Simulation summary

NiPd2O4 in Cmmm | SevenNet-0 (machine-learned potential) (remark: doubtful: the cell and its end members may not have kept one structure) | mixing enthalpy with respect to Cmmm Ni3O4 and Cmmm Pd3O4: 8.231 meV atom⁻¹